First-principles data

| Compound | Symmetry | Method | Static birefringence Δn (IPA) | Independent-particle refractive index in the long-wavelength limit |
|---|---|---|---|---|
| RhInSr3O6 | R-3c | r2SCAN+rVV10 with independent particles and HSE06's gap, at long wavelengths | 0.136 | 2.08 |